Computed values

Within r²SCAN, Mo4Ta3 [R-3m, rhombohedral] is found to have a Fermi-level DOS including spin-orbit effects of 0.45 per eV per atom. Within r²SCAN, O8P2Rb2Ti [P-3, trigonal] is found to have an O 2p electron count per atom (filled states) of 5.0 and an O 2p-band center vs. VBM (occupied states) of -2.48 eV. Within r²SCAN, Co4Ir3Ni2 [C2/m, monoclinic] is found to have a magnetic moment of 1.16 μB/atom. Within r²SCAN, TiV2Mn3 [P4/mmm] is found to have a Vzz at the Ti nucleus of -0.31 ×10²¹ V/m², a Ti quadrupolar asymmetry parameter ηQ of 0.00, a Ti quadrupolar coupling magnitude of 1.84 MHz, a highest zero-field quadrupole resonance frequency of the Ti nuclei of 0.395 MHz, a Vzz at the V nucleus of -0.25 ×10²¹ V/m² and a V quadrupolar asymmetry parameter ηQ of 0.00.